formula	case	functional	remark	NQCC C_Q for ¹⁷O [MHz]	quadrupole asymmetry parameter η
low-density non-crystalline InGaZnO4 (mass density 4.75 g/cm³)	O atom (neighbours Ga at 1.86 Å (which has 4 O), In at 2.13 Å (5 O), In at 2.24 Å (5 O), In at 2.25 Å (5 O); 2.49 Å from the defect) at an O vacancy holding two H (charge 0; as two H on metals; the missing O was bonded to 2 In and 1 Ga; nearest metals Ga at 1.7 Å, In at 2.0 Å, In at 2.4 Å, Ga at 3.3 Å and Zn at 3.8 Å)	r2SCAN	such values missed their lab check; a learned potential made the glass	2.28	0.58